PBEsol on HSE06 geometries run on monoclinic hafnium dioxide (P2_1/c), Y on the Hf site (Y_Hf), charge +1, spin 1, about C1 symmetry, nucleus: Hf with 7 O at 2.04 to 2.18 Å, 3.82 Å from the atom with the most spin (remark: a lower, rearranged state exists; the isotropic part lacks core polarization) finished: isotropic ¹⁷⁷Hf hyperfine coupling a = -9.51 MHz, axial ¹⁷⁷Hf hyperfine coupling b (A∥ = a + 2b) = 0.18 MHz